First-principles data

1. Y3Rh2PtIn3 (space group P-62m): r²SCAN Fermi-level DOS projected onto Y 4d orbitals (per eV per Y atom) 0.62, Fermi-level DOS projected onto Rh 4d orbitals (per eV per Rh atom) 0.37, Fermi-level DOS projected onto Pt 5d orbitals (per eV per Pt atom) 0.22, Fermi-level DOS projected onto In 5s orbitals (per eV per In atom) 0.033, Fermi-level DOS projected onto In 5p orbitals (per eV per In atom) 0.53
2. orthorhombic YbNiGa (space group Pnma, no. 62): r²SCAN Ga 4s orbital occupancy per atom 1.1, occupied Ga 4s band centre relative to EF -6.63 eV, Ga 4p orbital occupancy per atom 2.2, occupied Ga 4p band centre relative to EF -2.56 eV
3. tetragonal CrMn2SnN (space group P4/mmm, no. 123): r²SCAN main component Vzz of the EFG tensor at Cr -3.75 ×10²¹ V/m², EFG asymmetry parameter η at the Cr site 0.00, unsigned quadrupole coupling constant (QCC) of Cr 13.6 MHz, highest NQR transition frequency for Cr 6.81 MHz, main component Vzz of the EFG tensor at Mn -6.15 ×10²¹ V/m², EFG asymmetry parameter η at the Mn site 0.35
4. SrCaBiCmO6 (space group P-1): r2SCAN shifted to the HSE06 gap refractive index at 589 nm nearly normal to the ab plane 2.25, RI at 589 nm (vibration direction 36° from a) 2.27, index of refraction at 36° to the b-axis for a wavelength of 589 nm 2.33
5. tetragonal HfCu (space group P4/nmm, no. 129): r²SCAN σ_abs/V for a small spherical nanoparticle in water at λ = 400–700 nm 10 μm²/μm³, σ_abs/V for a small spherical nanoparticle in water at λ = 700–1350 nm 5.7 μm²/μm³
6. monoclinic Ba3Al2Ge4 (space group C2/m, no. 12): r²SCAN imaginary part of the interband dielectric function at 3 eV 12, imaginary part of the interband dielectric function at 5 eV 7.1
7. rhombohedral CaY (space group R-3m, no. 166): r²SCAN first-neighbor distance r(Y–Y) 3.55 Å, first-neighbor distance r(Ca–Ca) 3.74 Å
8. TbMo2SbO9 (space group C2/c): r²SCAN average electron effective mass 2.70 mₑ